Simulation summary

| compound | symmetry | case | functional | remark | result |
|---|---|---|---|---|---|
| VPt4Si5 | P3m1 | - | HSE06 hybrid DFT | - | DOS near EF (about ±0.2 eV) 0.245 states/eV per atom |
| Ca2LaPt2PdGa3 | Amm2 | - | r2SCAN+SOC | - | DOS near EF (about ±0.2 eV) 0.523 states/eV per atom |
| Hf3TiTe8 | - | sheet | rVV10 | - | DOS near EF (about ±0.2 eV) 0.323 states/eV per atom |
| SrY3Mg4 | P4/mmm | in the unit cell of SrCa3Mg4 | mBEEF | - | DOS near EF (about ±0.2 eV) 0.994 states/eV per atom |
| Sr2HfTiSe6 | P4mm | under 1 GPa pressure | r2SCAN meta-GGA | - | DOS near EF (about ±0.2 eV) 0.138 states/eV per atom |
| Ta2CN | I4_1/amd | - | r2SCAN meta-GGA | - | DOS near EF (about ±0.2 eV) 0.418 states/eV per atom; energy relative to the P3m1 phase -389.1 meV/atom |
| IrCoAl2 | P4/mmm | under biaxial strain of +2% in the (001) plane | r2SCAN meta-GGA | - | DOS near EF (about ±0.2 eV) 0.207 states/eV per atom; mean Fermi velocity ⟨vF⟩ 6.538 10⁵ m/s; degree of spin polarisation around EF 29.87 %; largest atomic spin magnetic moment 0.666 μB; average of the two in-plane principal stresses (tension taken as positive) 7.799 GPa |
| rocksalt cadmium(II) telluride | - | under biaxial strain of +0.75% in the (110) plane | AM05 | - | DOS near EF (about ±0.2 eV) 0.482 states/eV per atom; mean Fermi velocity ⟨vF⟩ 5.853 10⁵ m/s; strain-induced change in total energy 0.698 meV/atom; average of the two in-plane principal stresses (tension taken as positive) 0.569 GPa |
| ZnY2Pd3 | P4/mmm | under biaxial strain of -2% in the (001) plane | DFT (PBEsol) | doubtful: the k-mesh, or the interpolation on it, may be too coarse | DOS near EF (about ±0.2 eV) 0.536 states/eV per atom; strain-induced change in total energy 5.253 meV/atom; average of the two in-plane principal stresses (tension taken as positive) -1.356 GPa |
| Ti3CoPd2Ge3 | Amm2 | under biaxial strain of +1% in the (001) plane, other dimensions fixed | r2SCAN meta-GGA | - | DOS near EF (about ±0.2 eV) 0.758 states/eV per atom; strain-induced change in total energy 3.213 meV/atom; average of the two in-plane principal stresses (tension taken as positive) 3.591 GPa |
| ScPt5Sb | P4/mmm | +2.4% uniaxial strain along [100] | HSE06 hybrid DFT | - | DOS near EF (about ±0.2 eV) 0.095 states/eV per atom; strain-induced change in total energy 5.050 meV/atom; uniaxial stress σ (positive in tension) 4.104 GPa |
| Zr2RhCu3Al2 | P3m1 | - | HSE06 hybrid DFT | - | DOS near EF (about ±0.2 eV) 0.476 states/eV per atom |